Computed values

Calculations on gaseous Hf(NHtBu)(OMe)3 (name: (tert-butylamido)trimethoxohafnium) with ωB97M-V//ωB97X-D3(BJ) (remark: not checked against measurements; the ion is at best metastable) yield an adiabatic electron affinity of -0.68 eV and an anion vertical detachment energy of 0.28 eV.

With ωB97M-V//ωB97X-D3(BJ), we obtain for gaseous TaCl5(NCMe) (name: (acetonitrile)pentachlorotantalum) (remark: not checked against measurements; the ion may have a lower form) an adiabatic electron affinity of 2.25 eV.

Calculations on gaseous MnCp(OH2) (name: aqua(cyclopentadienyl)manganese) with ωB97M-V//ωB97X-D3(BJ) (remark: not checked against measurements; a ground state's spin is unsure) yield an adiabatic electron affinity (the anion is in loosely held pieces) of 0.89 eV.

With r2SCAN-D4//ωB97X-D3(BJ), we obtain for gaseous RhO3 (name: rhodium trioxide) (remark: the double hybrid and the other functionals disagree) an adiabatic electron affinity of 3.57 eV.

Calculations on gaseous MnCp(SMe2) (name: (cyclopentadienyl)(dimethyl sulfide)manganese) with ωB97M-V//ωB97X-D3(BJ) (remark: not checked against measurements) yield an adiabatic electron affinity (the anion is in loosely held pieces) of 0.67 eV.

With ωB97M-V//ωB97X-D3(BJ), we obtain for gaseous CrO(OEt)2 (name: diethoxooxochromium) (remark: not checked against measurements) an adiabatic electron affinity of 1.77 eV.

With ωB97M-V//ωB97X-D3(BJ), we obtain for gaseous ZrPh(OMe)3 (name: trimethoxo(phenyl)zirconium) (remark: not checked against measurements; the ion is at best metastable) an adiabatic electron affinity of -0.14 eV and an anion vertical detachment energy of 0.80 eV.

Calculations on gaseous AlMe2(iPr-amd) (name: (N,N'-diisopropylacetamidinato)dimethylaluminium) with r2SCAN-D4//ωB97X-D3(BJ) (remark: not checked against measurements; the ion is at best metastable; a dipole-bound anion wouldn't show in this basis) yield an adiabatic electron affinity of -0.47 eV.

Calculations on gaseous SbH(NEtMe)2 (name: bis(ethylmethylamido)hydridoantimony) with ωB97M-V//ωB97X-D3(BJ) (remark: not checked against measurements; the ion is at best metastable) yield an adiabatic electron affinity of 0.00 eV and an anion vertical detachment energy of 1.38 eV.

Calculations on gaseous Ni(CO)2(NCMe) (name: (acetonitrile)dicarbonylnickel) with ωB97M-V//ωB97X-D3(BJ) (remark: not checked against measurements; the ion may have a lower form) yield an adiabatic electron affinity of 0.17 eV.

With PBE0-D3(BJ)//ωB97X-D3(BJ), we obtain for gaseous Ni(CO)3(NCMe) (name: (acetonitrile)tricarbonylnickel) (remark: not checked against measurements; the double hybrid and the other functionals disagree; the ion may have a lower form) an adiabatic electron affinity (the anion is in loosely held pieces) of 1.05 eV.

Calculations on gaseous MnCp(CO)2 (name: dicarbonyl(cyclopentadienyl)manganese) with ωB97M-V//ωB97X-D3(BJ) (remark: not checked against measurements; a ground state's spin is unsure) yield an adiabatic electron affinity of 1.20 eV.